Simulation summary

Crystal  Case  Theory  Remark  Result
Ti–N bond cleavage in Ti(OH)3-NH2 (a cluster model of an oxidized titanium nitride surface) by H3PO4 in aqueous solution  3 extra explicit H2O, [etchant] = 1 M, incoming ligand coordinates to the metal first  ωB97M-V/C-PCM//B3LYP-D4  this method missed its lab check; the change with temperature is unreliable; the metal has fewer neighbors than in many solids, so may react far more easily than its film; the metal may hold too few waters; ωB97M-V's barriers on metals are below measured ones  log10 of the reaction rate per bond in 1/s from the Eyring equation at 80 °C with 1 M etchant 5.5; log10 of the reaction rate per bond in 1/s from the Eyring equation at 160 °C with 1 M etchant 7.1
aqueous-phase scission of the gallium–oxygen bond in GaCl2(H2O)-OGa(OH)2(H2O) (a molecular model for Ga2O3) by HCl  route starting with metal binding of the new group, in 1 M pre-associated etchant with 3 extra explicit solvent waters  r2SCAN-D4/SMD//B3LYP-D4  this method missed its lab check; the change with temperature is unreliable; the metal has fewer neighbors than in many solids, so may react far more easily than its film; the metal may hold too few waters; ωB97M-V's barriers on metals are below measured ones; forms with a further bridge, which can be much lower, were left out  log10 of the per-bond transition state theory rate in s⁻¹ at 80 °C with 1 M preformed etchant complex 7.5
water-induced Ge–O bond scission in the SiGe-oxide model cluster Ge(OH)3-OSiH3 in aqueous media  etchant at 1 mol/L, no additional explicit waters, direct adduct-free path  DLPNO-CCSD(T)/CBS//B3LYP-D4 plus ωB97M-V/SMD solvation  this method missed its lab check; the change with temperature is unreliable  log10 of the reaction rate per bond in 1/s from the Eyring equation for pure water at 80 °C -6.1; log10 of the reaction rate per bond in 1/s from the Eyring equation for pure water at 160 °C -3.6
aqueous cleavage of the Si-C bond of SiF3-CH=CH2 (a cluster model of a low-k film, as made or after a plasma) by F⁻  3 additional explicit water molecules, 1 M etchant, associative mechanism  LC-ωPBE-D3(BJ)/SMD//B3LYP-D4  this method missed its lab check; the change with temperature is unreliable  log10 of the reaction rate per bond in 1/s from the Eyring equation at 80 °C with 1 M etchant -4.3
aqueous-phase oxidation of GaCl2(H2O)-AsH2 (a model cluster for GaAs) with Br2 at the Ga-As bond  reactants plus 3 explicit H2O, etchant conc. 1 M, multistep oxidative route  PBE0-D3(BJ)/SMD//B3LYP-D4  this method missed its lab check; the change with temperature is unreliable; the metal has fewer neighbors than in many solids, so may react far more easily than its film; the metal may hold too few waters; ωB97M-V's barriers on metals are below measured ones  log10 of the reaction rate per bond in 1/s from the Eyring equation at 80 °C with 1 M etchant 10.6
reaction of F⁻ with the SiGe oxide cluster model Ge(OH)3-OSiH3 that breaks the Ge–O bond in aqueous solution  4 additional explicit water molecules, 1 M etchant, associative mechanism  LC-ωPBE-D3(BJ)/SMD//B3LYP-D4  this method missed its lab check; the change with temperature is unreliable  log10 of the reaction rate per bond in 1/s from the Eyring equation at 80 °C with 1 M etchant 1.9
Si–Si bond rupture in aqueous medium with OH⁻ as the etching species (silicon represented by the cluster Si(SiH3)2(OH)–SiH3)  4 additional explicit water molecules, 1 M etchant, associative mechanism  LC-ωPBE-D3(BJ)/SMD//B3LYP-D4  this method missed its lab check; the change with temperature is unreliable  log10 of the reaction rate per bond in 1/s from the Eyring equation at 80 °C with 1 M etchant 4.6
hydrolytic cleavage of the molybdenum–oxygen bond of the MoO3 model compound MoO2(OH)-OMoO2OH by H3O⁺ in aqueous acid  with 4 extra water molecules treated explicitly, 1 mol L⁻¹ etchant, via hydrolysis  LC-ωPBE-D3(BJ)/SMD//B3LYP-D4  this method missed its lab check; the change with temperature is unreliable; the metal has fewer neighbors than in many solids, so may react far more easily than its film; the metal may hold too few waters; ωB97M-V's barriers on metals are below measured ones; forms with a further bridge, which can be much lower, were left out  log10 of the reaction rate per bond in 1/s from the Eyring equation at 80 °C with 1 M etchant 4.0; log10 of the reaction rate per bond in 1/s from the Eyring equation at 160 °C with 1 M etchant 3.6